Simulation summary

At the r²SCAN+rVV10 level, H-terminated Ge(100)-(2×1), one H per dimer atom, after substituting Cl for 1.6 H per nm² (1.28 nm^2 surface supercell) shows an average Bader charge, before surface modification, on surface Ge atoms that receive 1 added Cl of 0.31 e, a q_Ge from Bader analysis, averaged over surface Ge with 1 bonded added Cl, after modification of 0.46 e, a mean interatomic distance, prior to modification, along the Ge–Ge back bonds that stay intact, for surface Ge binding 1 added Cl of 2.463 Å and an avg. Ge-Ge back bond length, modified surface, intact bonds, surface Ge with 1 added Cl of 2.469 Å.

At the r²SCAN+rVV10 level, Si(111):F with one F on every top-layer Si atom, plus 5.2 adsorbed F per nm² (1.15 nm^2 surface supercell) (remark: a rebuilt layer, which a real surface needn't reach) shows a mean Bader charge before the modification, lifted surface Si bonded to 1 F of the added atoms of 0.88 e.

According to r²SCAN+rVV10, H-covered ZrN(100) at a coverage of 9.5 H atoms/nm², starting from the clean surface (0.84 nm^2 surface supercell) has an average Bader charge, before surface modification, on surface Zr atoms that receive 2 added H of 1.99 e, a q_Zr from Bader analysis, averaged over surface Zr with 2 bonded added H, after modification of 2.24 e, a d$_{bb}$(Zr–N), mean over intact back bonds, before modification, surface Zr bonded to 2 added H of 2.268 Å and a ⟨d(Zr–N)⟩ of the intact back bonds after modification for surface Zr bonded to 2 of the added H atoms of 2.321 Å.

At the r²SCAN+rVV10 level, GaN(0001) with 75% of the surface Ga atoms terminated by NH$_{2}$ and 25% by NH$_{3}$, after adsorption of 1.9 HF/nm² (1.05 nm^2 surface supercell) (remark: the polar slab has an unscreened field) shows an average Bader charge, before surface modification, on surface Ga atoms that receive 1 added F of 1.68 e, a q_Ga from Bader analysis, averaged over surface Ga with 1 bonded added F, after modification of 1.76 e, a d$_{bb}$(Ga–N), mean over intact back bonds, before modification, surface Ga bonded to 1 added F of 1.949 Å and a ⟨d(Ga–N)⟩ of the intact back bonds after modification for surface Ga bonded to 1 of the added F atoms of 1.920 Å.